DFT results

Calculations on ScRh6C2Te2 [Pm] with DFT-r2SCAN (remark: doubtful: it includes the strain energy of another functional's geometry) yield a ΔEf of -0.06 eV per atom.